Computed values

the Ca₈PN₄(001) surface in F4̄3m (5.2 Å thick film) was studied in optPBE-vdW (remark: doubtful), where its work function equals 2.6 eV.
Within PBEsol+DMFT, a freestanding sheet of PdV₂S₂Se₄ in C2/m (1 layer thick) is found to have a largest lasting moment of a d shell in the paramagnet of 0.107 μB, a largest instantaneous moment of a d shell of 1.776 μB and a mass enhancement of the quasiparticles of 1.138.
Within HSE06, a neutral vacant H site in LiBaOH in P4/nmm (32-atom cell, chemical potentials of the pure elements) (remark: doubtful: it includes the strain energy of another functional's geometry) is found to have a formation energy of 1.3 eV.
Within rVV10, a neutral S-on-Ti antisite defect (site 2 of 2) in ZrTi₄S₁₀ in P3̄m1 (45-atom cell, chemical potentials of the pure elements) is found to have a formation energy of 5.1 eV.
A P-on-S substitution in Mg₂OS in Pmmn (1 in every 8 substituted) was studied in LDA, where its net spin moment of the cell equals 1 μB and its largest spin moment on one atom equals 0.628 μB.
Within mBJ, FrCs2NbO4 in I-42m is found to have a mean electron effective mass of 0.57 m_e.
A Fe-on-W substitution (next to 7 Ta and 7 W) in Ta₇W₅ in Cmmm (1 in every 10 substituted) was studied in HSE06, where its density of states within about 0.4 eV of the Fermi level equals 0.618 states/eV per atom.
In experiments on IrO2 (tetragonal, P42/mnm), the density is 11.7 g/cm³ (298 K). Within r2SCAN, IrO2 in Pa-3 is found to have a density of 12.64 g/cm³, a mean distance to the nearest neighbour of 2.006 Å, a lattice constant a of 4.902 Å and a mean distance from Ir to its 6 nearest neighbours of 2.006 Å.
A neutral Y vacancy in Mg3Y2Cu in R-3m (24-atom cell, from the pure elements) was studied in PBEsol, where its formation energy equals 1.7 eV.
Within r2SCAN+D3(BJ)-ATM, the (110) surface of Ca3Ga4Si2 in C2/m (7.8 Å film) is found to have a density of states within about 0.2 eV of the Fermi level of 0.477 states/eV per atom.
Within BEEF-vdW, a Fe-on-Co substitution in Co₂Al₃Si in Fd3̄m (1 in every 8 substituted) is found to have a density of states within about 0.4 eV of the Fermi level of 0.348 states/eV per atom.
Ba₃Zn₂Sn₂ in C2/m was studied in r2SCAN, where its density of states within about 0.4 eV of the Fermi level equals 0.559 states/eV per atom.
AuSnSbTe₃ in P2₁/m was studied in WC, where its theoretical smallest direct gap equals 0.616 eV.
Within HSE06, a neutral vacant W site (site 2 of 2) in W₂TiMoTe₈ in P3m1 (periodic cell with 36 atoms) is found to have a density of states within about 0.4 eV of the Fermi level of 0.333 states/eV per atom.
Within r2SCAN, a neutral vacant O site (5-fold site) in Ba₆HfO₈ in Fm3̄m (periodic cell with 30 atoms) is found to have a largest shift of a host atom of 0.203 Å.
Within PBEsol, a neutral Ni-on-Cu antisite defect (next to 8 Al, 3 Cu and 3 Ni) in CoNi₂Cu₃Al₆ in Cmmm (periodic cell with 24 atoms) is found to have a density of states within about 0.4 eV of the Fermi level of 0.370 states/eV per atom, a spin polarisation near the Fermi level of -1.67 %, a net spin moment of the cell of 0.287 μB and a largest spin moment on one atom of 0.170 μB.
the Hg₂Zn₃Se₃Te₂(010) surface in Cm (6.3 Å thick film) was studied in N12-SX, where its theoretical smallest direct gap equals 2.071 eV.
When GeTe2 (phase not stated) is measured, the optical gap is 0.82 eV (film, annealed at 100 °C, partly crystallised, Tauc plot). Within HSE06, the (110) surface of GeTe2 in I-42d (8.3 Å film) is found to have a theoretical band gap of 0.5 eV.
Within LDA, a Si-on-Al substitution (site 3 of 5) in Sr₂MgAl₇ in P4̄m2 (1 in every 28 substituted) (remark: doubtful: it includes the strain energy of another functional's geometry) is found to have a substitution energy of 0.2 eV.
A freestanding sheet of ZrTe₃ (zirconium tritelluride) in P2₁/m (1 layer thick) was studied in LDA (remark: doubtful), where its work function equals 5.1 eV.
Within N12-SX, the SrGaTaO₅(110) surface in C2/c (10.4 Å thick film) is found to have an electron affinity of 1.4 eV.
Within HSE06, a Pb-on-Tl substitution (site 1 of 2) in KNaTl₂O₂ in Cm (1 in every 12 substituted) (remark: doubtful: it includes the strain energy of another functional's geometry) is found to have a substitution energy of 0.4 eV.
Within PBEsol, a neutral Y vacancy in YIn3N4 in Pm-3m (32-atom cell, from the pure elements) is found to have a formation energy of 9.6 eV.
IrCoGe2 in P4/mmm was studied in PBEsol, where its elastic constant C12 equals 150.7 GPa, its elastic constant C13 equals 181.8 GPa, its elastic constant C33 equals 212.4 GPa, its elastic constant C44 equals 49.95 GPa, its largest spin moment on one atom equals 0.460 μB and its Poisson's ratio (Hill average) equals 0.402.
Within r2SCAN, Co substituting for Pd in V2Pd in Fd-3m (1 in 8) is found to have a lattice constant a of 6.872 Å, a mean distance from the doped site to its 16 nearest neighbours of 2.857 Å and a change in volume per atom of -0.826 %.
Within PET-OMat-S+D3(BJ) (machine-learned potential), the distorted perovskite strontium hafnium sulfide(100) surface (7.0 Å thick film) is found to have a surface energy of 0.8 J/m2.
Within TM, the Ca₂Zn₃Al(101̄0) surface in P6₃/mmc (14.5 Å thick film) (remark: doubtful: it includes the strain energy of another functional's geometry) is found to have a surface energy of 1.0 J/m2.
the Hf₂Ta₃Si₄(010) surface in P2₁/c (10.2 Å thick film) was studied in r2SCAN+SOC (remark: doubtful: it includes the strain energy of another functional's geometry), where its surface energy equals 2.7 J/m2.
Neutral interstitial N in Nb₈Mn in I4/mmm (periodic cell with 27 atoms) was studied in r2SCAN (remark: doubtful), where its density of states within about 0.4 eV of the Fermi level equals 0.915 states/eV per atom.
An As-on-Se substitution (site 3 of 3) in Ta₂Se₃Te in P6̄m2 (1 in every 18 substituted) was studied in PET-MAD-S 1.6 (machine-learned potential) (remark: doubtful: it includes the strain energy of another functional's geometry), where its substitution energy equals 1.5 eV.
An O-on-N substitution (site 3 of 4) in InAl₂N₂P in Cm (1 in every 12 substituted) was studied in LDA (remark: doubtful: it includes the strain energy of another functional's geometry), where its substitution energy equals -1.3 eV.
A Ga-on-Ge substitution in TiMnCoGe in F4̄3m (1 in every 8 substituted) was studied in r2SCAN, where its lattice constant a equals 5.776 Å, its mean distance from the doped site to its 8 nearest neighbours equals 2.513 Å and its change in volume per atom equals 0.234 %.